Computed values

GeTe2 (P-3m1), (11-22) surface by r2SCAN+rVV10 (remark: perhaps lowered by a distortion) -> surface energy γ 0.3 J m-2